LaPdCdCu [F-43m] by rSCAN => DOS within ~0.2 eV of E_F 0.511 states/eV per atom, Fermi-surface average of v_F 5.718 10⁵ m/s
Ga2NP [P3m1], -3.6% equibiaxial strain in (0001) by DFT (PBE) => DOS within ~0.2 eV of E_F 0.091 states/eV per atom